Calculated properties

r²SCAN+rVV10 run on clean TiN(100), surface Ti atom (bonded to 5 N, and to 2 C of the adsorbate; 0.3 Å above the adsorbate-free surface's top heavy atom) beside intact adsorbed tricarbonyl(2,3-dimethylbutadiene)ruthenium, adsorbed at an areal density of 0.86/nm² finished: length of the shortest titanium–nitrogen bond = 2.17 Å, largest bond length d(Ti–N) = 2.41 Å, d_min(Ti_surf–C_ads) = 2.29 Å, longest surface–adsorbate Ti–C bond = 2.30 Å